First-principles data

| Crystal | Space group | Case | Functional | Remark | Result |
|---|---|---|---|---|---|
| RuTe2 (ruthenium telluride) | - | slab model of the (010) surface, about 13 Å thick, with Se for the outermost Te | PBE | - | ionization energy 4.8 eV |
| (001) WSBr surface | F-43m | 15.1 Å film | LDA | doubtful: it includes the strain energy of another functional's geometry | surface energy 0.5 J/m2 |